chlorine-on-oxygen substitutional defect in InGaZnO4 (amorphous, low density, 4.75 g/cm³), at an O site originally bonded to Ga at 1.81 Å, In at 2.05 Å, In at 2.21 Å, Fermi level at the conduction band minimum, against ½Cl2 and ½O2
functional: DD-PBE0
remark: a learned potential made the glass; not checked against measurements; one site in one model; may include the glass's own relaxation
E^f (q = +1): 2.23 eV

decomposition of adsorbed CCHCH2CHCCCH2CO to adsorbed CH2CCCHCH2CHC and adsorbed CO on the Ir(111) surface
functional: rev-vdW-DF2
remark: not checked against measurements
reaction energy relative to isolated adsorbed species, without coadsorbate interactions: -0.54 eV

unsupported 8-cation-layer ZrO2 (110) slab cleaved from the monoclinic P21/c phase, with 1 × (O replaced by 2 Cl) on each face per 39 Å² cell
functional: r2SCAN+rVV10
remark: not checked against measurements; the k-mesh can miss a band edge
mean ionization potential (IP) of the top and bottom surfaces: 8.40 eV
electron affinity averaged over both surfaces: 4.55 eV
calculated energy band gap (counting any surface states): 3.84 eV

interstitial F at the coincidence interface of Si-terminated CoSi2(111) with β-Si3N4(0001), one solute atom per 0.49 nm², matched at 4:1 surface cells, rotated by 0°, Si3N4 strained by -1.2% and -1.2%
functional: r²SCAN
remark: this method missed its lab check; an idealized interface, with no sites tried inside the Si3N4; may not be fully relaxed; the fracture surfaces are metastable
Δ(2γ_int) per solute atom in the Rice-Wang model, solute on the CoSi2 fracture surface (negative = embrittling): -1.49 eV
change in Griffith work of interfacial separation due to the solute, per unit area, solute on the CoSi2 free surface after cleavage: -0.49 J/m²